Calculated properties

near-interface N_O in an a-HfO2/a-In3GaZn2O8 stack, 0.5 Å into the amorphous In3GaZn2O8 from interface 1 / HSE (remark: one site in one model; a metastable level; the glass itself may hold the carrier; this method missed its lab check) / Et − Ev (+1/0), a-In3GaZn2O8: 1.28 eV